DFT results

Fe2Co3 (space group P-6m2), Ir substituting for Co (site 4 of 4), 16.7% Ir by HSE06 -> density of states within about 0.4 eV of the Fermi level 0.490 states/eV per atom, spin polarisation near the Fermi level -45.43 %, net spin moment of the cell 22.98 μB, largest spin moment on one atom 3.241 μB
AgCu3 (space group P4/mmm, no. 123) by LDA -> density of states within about 0.4 eV of the Fermi level 0.287 states/eV per atom